Calculated properties

low-density non-crystalline InGaZnO4 (mass density 5.53 g/cm³), O atom (bonded to 2 In and 1 Ga; 2.64 Å from the defect) at interstitial H (charge -1; as H on metal; nearest metals Zn at 1.7 Å, In at 1.9 Å, Zn at 2.9 Å, In at 2.9 Å and In at 3.4 Å) by HSE06 on r²SCAN geometries (remark: such values missed their lab check; a learned potential made the glass; usually not the lowest form at this charge) → quadrupole coupling C_Q of ¹⁷O 5.86 MHz